## Cu₂Mg₂Ba₃As₄ (#164)
DFT-r2SCAN results
effective mass of electrons: 0.66 m_0

## TaNi7 (I4/mmm), on the lattice of TaPd7
DFT-PBEsol results
DOS within ~0.2 eV of EF: 1.468 states/eV per atom
spin polarization near the Fermi level: -44.91 %
highest spin moment of any atom: 0.536 μ_B

## TiHfSi₂O₈ (#119), with the lattice vectors of HfSnSi₂O₈
DFT-PBEsol results
ε(0): 21.4

## Ir₂PtCoGe₂Si₆ (#6), -3% (001) biaxial strain
DFT-r2SCAN results
DOS within ~0.4 eV of EF: 0.268 states/eV per atom
E_strained − E_unstrained: 11.47 meV atom⁻¹
average in-plane stress (σxx + σyy)/2 (tensile > 0): -3.686 GPa